| Formula | Case | Functional | Remark | Result |
|---|---|---|---|---|
| amorphous In-Ga-Zn-O (In:Ga:Zn = 4:1:1) | In atom (bonded to 6 O; 3.88 Å from the defect) at an O vacancy (charge +2; the missing O was bonded to 4 In; nearest metals In at 2.3 Å, In at 2.3 Å, In at 2.5 Å, In at 2.6 Å and Ga at 3.7 Å) | r²SCAN | not checked against measurements; a learned potential made the glass; without the cell's charged background, about 0.2 eV higher per unit of positive charge; with the core hole its sign may differ | ΔE_B(In 1s, initial state) with respect to the pristine-film In average -0.17 eV; ΔE_B(In 1s, initial state) with respect to the same site in the defect-free cell 0.09 eV |
| the aqueous cleavage of the Si-N bond of Si(NH2)3-NHBH2 (a cluster model of SiBN) by HF | 3 further explicit waters, etchant at 1 mol/L, associative path | ωB97M-V/SMD//B3LYP-D4 | this method missed its lab check | Gibbs energy change ΔG for forming the prereaction complex from the separated reactants at 25 °C 4.0 kJ mol⁻¹; first transition-state free energy referenced to the reactants at infinite separation (silicon–fluorine bond formation, 25 °C) 6.1 kJ mol⁻¹; relative free energy ΔG of the adduct IM1 at 25 °C (separated reactants taken as zero) -45.7 kJ mol⁻¹; Gibbs free energy change from the free reactants to the second transition state (formation of the Si–O bond and 2 hydrogen transfers) at 25 °C 30.0 kJ mol⁻¹; relative free energy at 25 °C of the adduct formed as the second intermediate, with the sum of the isolated reactants set to zero -57.3 kJ mol⁻¹; ΔG of TS3 vs. separated reactants (Si-N bond breaking, 2 H transfers, 25 °C) 36.1 kJ mol⁻¹ |